[DFT-r2SCAN] hcp cobalt in P63/mmc, substitutional Ge (Ge(Co)), 1 in 36: unit-cell parameter a = 2.477 Å, unit-cell edge length c = 4.026 Å, mean dopant-site bond length (CN = 12) = 2.511 Å, change in average atomic volume = 1.087 %
[PET-OMat-S+D3(BJ) (machine-learned potential)] trigonal LaAuAsH in P3m1: bulk elastic modulus = 86 GPa